DFT results

Meep, on r²SCAN+U with the gap of HSE06 gives As1 Ni1 O3 [P1] a wire grid polariser extinction ratio (ER) at 248 nm of 5.8 dB and a wire-grid pass-axis transmission (248 nm) of 79 %.